Calculated properties

According to PBE, ordered Ga$_{0.5}$Al$_{0.5}$Sb (space group P3m1) ((11-20) plane strained biaxially by -3%) has a softest optical mode frequency at q = 0 (negative if unstable) of 34.23 cm⁻¹.

At the PET-OMat-S (machine-learned potential) level, FePtNi (space group P3m1) shows a polycrystalline shear modulus in the Voigt-Reuss-Hill approximation of 84.33 GPa, a modulus of elasticity (Hill average) of 221.0 GPa, a c$_{11}$ of 334.5 GPa, a c$_{12}$ of 143.4 GPa, a c$_{13}$ of 112.2 GPa and a c$_{33}$ of 346.2 GPa.

At the PBEsol+U level, manganese(II) selenide (MnSe) (space group R-3m) shows a largest atomic spin magnetic moment of 4.513 μB.

According to PBEsol, Tl$_2$TeCl$_6$ (space group Fm-3m) (-1% axial strain in the [001] direction) has a CBM effective mass of 0.43 m₀.

At the PBE level, ZnGeO3 (space group C2/c) shows a shortest O–neighbor distance in the first coordination shell of 1.771 Å and a largest O–ligand distance in the first coordination shell of 2.136 Å.

According to HSE06@PBE, ordered Cs$_{0.5}$Na$_{0.5}$Cl (space group Cmcm) has a computed energy gap of 5.9 eV.

According to MACE-MPA-0 (machine-learned potential), Mn$_2$Ir$_3$Au$_3$ (space group P-4m2) has a c$_{44}$ of 77.52 GPa.

At the LDA level, a sheet of Hf3SSe5 shows a valence band maximum below the vacuum level of 5.7 eV.